Compound & Symmetry & Method & Result \\
\hline
NiTa4B4H & Immm, #71 & DFT-r2SCAN & net magnetization 0.00 μ_B/atom \\
PdFe3As4 & P21/m, #11 & DFT-r2SCAN & largest local moment 2.18 μ_B; saturation magnetization 0.00 T; absolute DOS spin polarization at E_F 0.0 % \\